HISS gives Na on Hf's site in monoclinic HfO2 (space group P21/c) (net spin 1 μB at charge 0 and 0 μB at charge -1, in a metastable form at charge -1) (remark: such values missed their lab check) a vertical emission energy for radiative electron capture at charge state 0 of 2.61 eV and an optical ionization energy (vertical) for electron detrapping from charge -1 of 6.17 eV.